Computed values

* NbRh3 [Pm-3m], Cu substitutional on Rh (CuRh), 4.17% Cu-doped: DFT (r2SCAN) N(E) within ~0.4 eV of EF 0.616 states/eV per atom
* L12 TiPt3 [Pm-3m], Zr substituting for Pt, 1 in 24: hybrid DFT (HSE06) (remark: doubtful) N(E) within ~0.4 eV of EF 0.383 states/eV per atom